Computed values

GePd5Sn (P4/mmm, tetragonal), neutral tin-on-palladium antisite (12-fold site), 28-atom cell; BEEF-vdW; density of states within about 0.4 eV of the Fermi level: 0.332 states/eV per atom
Hf5Sb3Zn (P63/mcm, hexagonal); DFT-HSE06; density of states within about 0.4 eV of the Fermi level: 0.364 states/eV per atom
Au7Pt (Fm-3m, cubic), neutral vacant gold site (next to 10 Au and 2 Pt), 32-atom cell; DFT-HSE06; density of states within about 0.4 eV of the Fermi level: 0.225 states/eV per atom
La2NiPt3Si4 (P-4m2, tetragonal); r²SCAN+SOC; density of states within about 0.4 eV of the Fermi level: 0.510 states/eV per atom
NbMo3S6Se2 (Pm); DFT-r2SCAN; density of states within about 0.4 eV of the Fermi level: 0.306 states/eV per atom
SnY4Zn3 (R-3m, rhombohedral), zirconium replacing yttrium (next to 1 Sn, 6 Y and 7 Zn), 1 in 16; DFT-PBEsol; density of states within about 0.4 eV of the Fermi level: 0.683 states/eV per atom
Nb2S5Se3W2 (P1, triclinic), chlorine replacing selenium (site 1 of 3), 1 in 6; DFT-HSE06; density of states within about 0.4 eV of the Fermi level: 0.293 states/eV per atom
TaMoS4 (R3m), Fe substituting for Ta, 1 in 4; optB86b-vdW; density of states within about 0.4 eV of the Fermi level: 0.179 states/eV per atom
Al4LaPd2Si (P4/nmm, tetragonal), tin replacing silicon, 1 in 4; DFT-HSE06; density of states within about 0.4 eV of the Fermi level: 0.292 states/eV per atom
Nb2VRh (P42/mmc), W substituting for V, 1 in 8; DFT-HSE06; density of states within about 0.4 eV of the Fermi level: 0.649 states/eV per atom
Al8GeIr2 (C2/m, monoclinic); DFT-r2SCAN; density of states within about 0.4 eV of the Fermi level: 0.232 states/eV per atom
MgRh4Zr3 (R-3m, rhombohedral), neutral magnesium-on-rhodium antisite (14-fold site), 32-atom cell; DFT-r2SCAN; density of states within about 0.4 eV of the Fermi level: 0.682 states/eV per atom
Al3Au2Y (P6/mmm, hexagonal); DFT-PBEsol; density of states within about 0.4 eV of the Fermi level: 0.285 states/eV per atom
FeGaIr (P-62m, hexagonal), neutral vacant iron site, 27-atom cell; SCAN+rVV10; density of states within about 0.4 eV of the Fermi level: 0.452 states/eV per atom; spin polarisation near the Fermi level: -13.32 %; net spin moment of the cell: 27.12 μB; largest spin moment on one atom: 3.212 μB
Sc5Si3 (P63/mcm, hexagonal); optB88-vdW; density of states within about 0.4 eV of the Fermi level: 0.684 states/eV per atom
La3Pd2NiSn3 (P31m), Al substituting for Sn, 1 in 9; DFT-PBEsol; density of states within about 0.4 eV of the Fermi level: 0.410 states/eV per atom
CaIn2LaPt4 (P-6m2, hexagonal), palladium replacing platinum (next to 3 Ca, 3 In, 1 La and 4 Pt), 1 in 16; r²SCAN+rVV10; density of states within about 0.4 eV of the Fermi level: 0.407 states/eV per atom
CaGaLaSi (Amm2, orthorhombic), neutral vacant calcium site, 28-atom cell; DFT-HSE06; density of states within about 0.4 eV of the Fermi level: 0.381 states/eV per atom
BiLa2O2 (I4/mmm, tetragonal), boron replacing oxygen, 10% B; DFT-HSE06; density of states within about 0.4 eV of the Fermi level: 0.150 states/eV per atom
Al2NbTi (P4/mmm, tetragonal), hafnium replacing niobium, 1 in 8; r²SCAN+SOC; density of states within about 0.4 eV of the Fermi level: 0.583 states/eV per atom
ReSiSr (P4/nmm, tetragonal); r²SCAN+rVV10; density of states within about 0.4 eV of the Fermi level: 0.745 states/eV per atom
ScHfIrCu (F-43m), Mo substituting for Hf, 1 in 8; DFT-PBEsol; density of states within about 0.4 eV of the Fermi level: 0.683 states/eV per atom
Hf3Zr3Ir4Cu2 (C2/m); SCAN+rVV10; density of states within about 0.4 eV of the Fermi level: 0.574 states/eV per atom
Mo7RuN8 (P3m1), F substituting for N (site 4 of 4), 1 in 16; DFT-r2SCAN; density of states within about 0.4 eV of the Fermi level: 0.385 states/eV per atom
Fe8Co5Ni3 (P4mm); DFT (LDA); density of states within about 0.4 eV of the Fermi level: 1.254 states/eV per atom; spin polarisation near the Fermi level: -71.64 %; largest spin moment on one atom: 2.662 μB
Co8MoNbW2 (P-4m2, tetragonal); DFT-r2SCAN; density of states within about 0.4 eV of the Fermi level: 1.038 states/eV per atom; spin polarisation near the Fermi level: -23.18 %; largest spin moment on one atom: 1.886 μB
Co7Ni2Y3 (C2/m, monoclinic), neutral yttrium-on-nickel antisite, 36-atom cell; DFT-PBEsol (remark: doubtful: it relaxed to a cell whose proportions differ from the given one's by over 8%); density of states within about 0.4 eV of the Fermi level: 1.216 states/eV per atom; spin polarisation near the Fermi level: -40.57 %; net spin moment of the cell: 19.11 μB; largest spin moment on one atom: 1.083 μB
Ag2GaS3 (Cc); DFT-r2SCAN; density of states within about 0.4 eV of the Fermi level: 0.515 states/eV per atom
CoFeIr2Zr2 (C2/m, monoclinic); DFT-r2SCAN; density of states within about 0.4 eV of the Fermi level: 0.781 states/eV per atom; spin polarisation near the Fermi level: -21.72 %; largest spin moment on one atom: 2.819 μB; energy of mixing from ZrIrCo and ZrIrFe in the Imma structure: -41.76 meV/atom
Ba5Ca4Sr4 (P-1, triclinic); DFT-HSE06; density of states within about 0.4 eV of the Fermi level: 1.127 states/eV per atom
AsGa2In4N5 (P1, triclinic), silicon replacing gallium (4-fold site), 1 in 4; r²SCAN+SOC; density of states within about 0.4 eV of the Fermi level: 0.112 states/eV per atom
CsCl-type ruthenium monosilicide, scandium replacing ruthenium, 1 in 16; DFT-PBEsol; density of states within about 0.4 eV of the Fermi level: 0.337 states/eV per atom